Computed values

bare Co(0001), surface Co atom (bonded to 9 Co, and to I of the adsorbate; level with the adsorbate-free surface's top heavy atom; one of 7 alike) beside intact adsorbed HfI4, coverage 1.19 per nm² by PBEsol ΔSCF on r²SCAN+rVV10 geometries (remark: its lab check passed, but had no case like this; about the mean of a spin-split line) → core-level Co 2p3/2 binding-energy shift (relative to the substrate's own line) -0.22 eV